Calculations on Cs2CrI4 (P21/m) with r2SCAN+rVV10 yield a mean atomic volume of 46.1 Å^3/atom.